DFT results

formula	symmetry	case	theory	remark	result
Fe4PdNi5	Pmmm	(110) surface, 8.2 Å film	SevenNet-l3i5 (machine-learned potential)	-	surface energy σ 1.7 J/m2
BaBr3Rb(100) slab	Pmmn, No. 59	t_film = 9.8 Å	HSE12s	doubtful: it includes the strain energy of another functional's geometry	surface energy σ 0.2 J/m2
Se8SnV2Zr	C2, No. 5	ultrathin sheet, 2L	HSE06+D3(BJ)	-	E_vac − E_VBM 6.0 eV
Al7CaCu2Y2	R-3m, No. 166	-	HISS	-	DOS within ~0.4 eV of E_F 0.290 states/eV per atom
Au2Sn2Zn3	P63/mmc, No. 194	neutral gold self-interstitial (Au_i), 42-atom simulation cell	r²SCAN	doubtful: a label or description may not fit the structure that was computed	DOS within ~0.4 eV of E_F 0.300 states/eV per atom
scheelite-type calcium molybdenum oxide	I41/a, No. 88	tungsten substituting for molybdenum (W_Mo), 1-in-8 replacement	r²SCAN	doubtful	substitution energy E_sub -0.7 eV
Nb3AsP2	Fdd2	(010) surface, 7.1 Å film	HSE	doubtful: the gap is so narrow that the bands may be crossed or inverted	theoretical electronic band gap 0.0 eV
CuInSn(101) slab	P42/mmc, No. 131	t_film = 10.9 Å	GGA-PBEsol	-	DOS within ~0.2 eV of E_F 0.376 states/eV per atom
AlAs3Ga3P	Pmm2, No. 25	tin substituting for gallium (Sn_Ga) (next to 3 As and 1 P), 1-in-12 replacement	MVS	-	theoretical largest eigenvalue gap in the neighborhood of the Fermi level 1.880 eV; theoretical E_gap (HOMO-LUMO) 0.000 eV
Bi2Se6Sr3	R-3m, No. 166	tin substituting for bismuth (Sn_Bi), 1-in-6 replacement	rVV10	-	substitution energy E_sub 0.4 eV
CdMgO7Zn5	R3m, No. 160	neutral oxygen vacancy defect (Vac_O) (site 2 of 7), 42-atom supercell, elemental reference states	MACE-MPA-0 (machine-learned potential)	-	energy of formation 4.3 eV
Au3CuLa2	Pmm2, No. 25	platinum substituting for gold (Pt_Au) (next to 3 Au), 1-in-12 replacement	GGA-PBEsol	-	DOS within ~0.4 eV of E_F 0.681 states/eV per atom
CNSiTi3	P-3m1, No. 164	germanium substituting for carbon (Ge_C), 1-in-8 replacement	r²SCAN	-	cell length a 3.057 Å; unit-cell edge length c 17.73 Å; average of the 6 shortest interatomic distances from the doping site 2.318 Å; relative change in volume per atom 2.678 %
NbSnS2Se2	P-3m1	Al substituting for Sn, 1 in 4	HSE06+D3(BJ)	-	substitution energy E_sub -1.6 eV
chromium gallium carbide (Cr2GaC)	R-3m, No. 166	-	HSE	-	DOS within ~0.2 eV of E_F 0.410 states/eV per atom; spin polarisation of the electronic states near the Fermi level 30.31 %; maximum spin magnetic moment on a single atom 2.229 μB
Ag15In4Sn	P4/mmm	neutral In vacancy (site 1 of 2), 40-atom cell, from the pure elements	LDA	doubtful: it includes the strain energy of another functional's geometry	energy of formation 1.7 eV
ordered Ga0.75Al0.25Se	P63mc, No. 186	-	HSE06+D3(BJ)	-	theoretical largest eigenvalue gap in the neighborhood of the Fermi level 1.858 eV; theoretical E_gap (HOMO-LUMO) 1.858 eV
galena (lead sulphide)	Fm-3m, No. 225	iridium substituting for lead (Ir_Pb), 6.25% Ir doping	RS-DDH	doubtful	total magnetization of the cell 1 μB; maximum spin magnetic moment on a single atom 0.298 μB
Mg2STe4Zn3(11-20) slab	R3m, No. 160	t_film = 6.4 Å	HSE	-	E_vac − E_CBM 3.2 eV
ordered Mg0.5Zn1.5La	P4/mmm, No. 123	-	PET-OMat-S (machine-learned potential)	doubtful: it relaxed to a cell whose proportions differ from the given one's by over 8%	Hill shear modulus 16.23 GPa; Young's modulus E in the Hill approximation 43.05 GPa; elastic stiffness constant C11 52.40 GPa; elastic stiffness constant C12 30.04 GPa; elastic stiffness constant C13 36.58 GPa; elastic stiffness constant C33 67.97 GPa
CsHSe	R3m, No. 160	-	GGA-PBEsol	-	elastic Debye temperature θ_D 99.38 K
Sc3Zn4Si2	P-62m	(10-10) surface, 5.6 Å film	SOGGA	-	work function Φ 3.4 eV
AgAuIn2Ni	P3m1, No. 156	neutral interstitial boron atom (B_i), 30-atom simulation cell	GGA-PBEsol	doubtful: the cells may differ in a second way, such as a distortion that only some of them made, so their differences needn't come from the stated change	DOS within ~0.4 eV of E_F 0.445 states/eV per atom
IrPtZnZr	I-4m2, No. 119	-	LDA	-	DOS within ~0.4 eV of E_F 0.317 states/eV per atom